First-principles data

With RPBE//rev-vdW-DF2, we obtain for *C$_2$H$_6$ → *C$_2$H$_5$ + *H over Ru(10$\bar{1}$5) (remark: not checked against measurements) a reaction energy for separately adsorbed reactants and products of -0.19 eV.